Simulation summary

Zn solute at the (202̄1)[12̄10] STGB in hcp Ru, substituting for Ru, 4.18 solute atoms per nm² by r2SCAN meta-GGA -> shortest Zn-Ru distance 2.68 Å, shortest Zn-Zn distance 2.70 Å, Bader charge of the Zn solute 0.28 e, expansion normal to the boundary, relative to the clean one 0.03 Å